crystal  system  functional  remark  result
gas-phase reaction HfCl3(OiPr) → HfHCl3 + Me2CO  -  PBE0-D3(BJ)  not checked against measurements  reaction enthalpy at 298 K 257.1 kJ/mol; reaction entropy at 298 K and 1 bar 162 J/(mol K)
gaseous RuI(CO)2⁻  singlet, anion of: dicarbonyliodoruthenium  ωB97X-D3(BJ)  -  zero-point energy 0.472 eV; lowest harmonic wavenumber 22 cm-1; highest harmonic wavenumber 2026 cm-1